Computed values

DFT (r2SCAN) gives monoclinic Sc5Co (C2/m) an E_f of -0.06 eV/atom.

DFT (r2SCAN) gives ErPdGa2 (Cmcm) an E_f of -0.86 eV/atom.

DFT (r2SCAN) gives orthorhombic Mg6NiRh5 (Immm) an E_f of -0.42 eV/atom.

DFT (r2SCAN) gives ZrMoZn (R-3m) an E_f of -0.17 eV/atom.

DFT (r2SCAN) gives rhombohedral Sr5Al9 (R-3m) an E_f of -0.30 eV/atom.

DFT (r2SCAN) predicts that Ni3MnSe6 (R3) has an E_f of -0.38 eV/atom.

DFT (r2SCAN) gives orthorhombic Hf2TiIn3 (Cmmm) an E_f of -0.26 eV/atom.

DFT (r2SCAN) predicts that trigonal PdPtAu (P3m1) has an E_f of -0.01 eV/atom.